Formula, Space group, System, Functional, Remark, Result
Cr17FeSi36, P4/mmm, -, r2SCAN, the magnetic order is undecided, net magnetic moment μ 0.0 μ_B/atom
Bi2Ge2O7, Fd-3m, -, r2SCAN, -, D_calc 8.55 g cm⁻³; ΔE vs. competing phases 99 meV atom⁻¹; atomization energy per atom 4.46 eV per atom
orthorhombic cobalt monophosphide (011), -, sites: 1, "RPA, on RPBE's structures", -, RPA adsorption energy of H -0.14 eV; CO adsorption energy (RPA) -0.61 eV; RPA relative adsorption energy Ead(H) − Ead(CO) 0.47 eV
CoNi2Si6 (031), Immm, -, the study of adsorption in HSE06+D4 (starting from r2SCAN's structures), -, adsorption energy ΔE_H calculated with HSE06+D4 -0.21 eV; adsorption energy ΔE_S calculated with HSE06+D4 -1.10 eV; hydrogen adsorption energy minus sulfur adsorption energy using HSE06 with the D4 dispersion correction 0.89 eV
PtCu3, Pm-3m, (221) surface, r2SCAN, -, E_vac − EF 4.8 eV
ReCu3As2Se2, Cmm2, -, r2SCAN, -, mean atomic volume 21 Å^3/atom
RaCu2TiS4, Ama2, (010) surface, r2SCAN+rVV10, -, electron affinity Eea calculated with a semilocal XC functional 2.46 eV; ionisation energy I at the semilocal level 4.15 eV
GdY2Sc3O6(O2)3, P1, -, HSE06, -, calculated VBM–CBM gap 5.3 eV
SrSiF6 (strontium fluorosilicate), R-3, -, r2SCAN, -, net magnetic moment μ 0.0 μ_B/atom
AlZr6Nb6N15, C2/m, -, r2SCAN, -, formation energy -1.4 eV per atom
alpha-yttrium pyrosilicate, P-1, -, HSE06, -, calculated VBM–CBM gap 6.6 eV
SrS2O7, Pa-3, -, r2SCAN, -, net magnetic moment μ 0.0 μ_B/atom
CaZnS2, Pna21, (100) surface, r2SCAN, -, surface energy σ 0.4 J/m2
Cs2BeTiS4, Fddd, -, r2SCAN, -, mean atomic volume 30 Å^3/atom
Mg21Ta10N30, Cm, -, r2SCAN, -, net magnetic moment μ 0.0 μ_B/atom
HgAuTeI (012), Pmma, -, r2SCAN+rVV10, -, surface energy σ 0.2 J/m2
Dy2CF2, P-3m1, -, r2SCAN+rVV10, -, modulus of rigidity (G) 81 GPa; Young's modulus of elasticity 203 GPa
NiPdBe, P4/nmm, (103) surface, r2SCAN+rVV10, -, E_vac − EF 5.1 eV
HfZrCS, P-3m1, -, r2SCAN, -, bulk modulus B 178 GPa
Ru4TeSe7, Pm, -, r2SCAN+rVV10, -, bulk modulus B 141 GPa
Cu3VTe2Se2, Cmm2, -, r2SCAN+rVV10, -, mean atomic volume 23 Å^3/atom
NaMn5Ir4As, P4/nmm, -, r2SCAN, -, formation energy -0.4 eV per atom
Ni5O2(OH)4F2, P2/m, -, r2SCAN+U, -, modulus of rigidity (G) 48 GPa; Young's modulus of elasticity 124 GPa
InZr4N3, P63/mmc, -, r2SCAN, -, D_calc 7.36 g cm⁻³; ΔE vs. competing phases -3 meV atom⁻¹; atomization energy per atom 6.53 eV per atom; N(EF) 0.25 per eV per atom
NaInTe2, I-42d, -, r2SCAN+rVV10, -, D_calc 4.39 g cm⁻³; ΔE vs. competing phases 23 meV atom⁻¹; atomization energy per atom 2.90 eV per atom
RuOs, Pmma, isolated Cu solute atom, r2SCAN, -, dissolution energy of copper 1.08 eV; dissolution energy of copper at saturation 1.08 eV; ΔV_rel(Cu) -1.4 Å³; ΔH_sol(saturation) − ΔH_sol(elemental reference) 0.00 eV
NiPt2P6, Pbca, -, HSE06, -, calculated direct band gap 0.85 eV; calculated band gap with SOC 0.39 eV
PaCoSn (110), F-43m, NM calculation, r2SCAN, -, surface energy σ 1.4 J/m2
PbGaF7, C2/m, -, HSE06, -, calculated direct band gap 3.80 eV
CuW2N3, P-6m2, -, r2SCAN, -, D_calc 12.17 g cm⁻³; ΔE vs. competing phases 60 meV atom⁻¹; atomization energy per atom 6.11 eV per atom; N(EF) 0.23 per eV per atom
CsAlMo2O8 (cesium aluminum molybdate), P-3m1, (0001) surface plane, r2SCAN+rVV10, -, ionisation energy I at the semilocal level 6.19 eV; electron affinity Eea calculated with a semilocal XC functional 1.83 eV
double perovskite Ba2LuNbO6, -, -, HSE06, -, mean atomic volume 15 Å^3/atom